Calculated properties

1. BeAl2SiN4 (I-42m): DFT (r2SCAN) powder d 0.54 pm/V, largest d with pump and harmonic polarised alike 0.74 pm/V, Miller ratio 0.015 pm/V
2. Sr12Al14O33 (I-4): DFT (r2SCAN) powder d 0.21 pm/V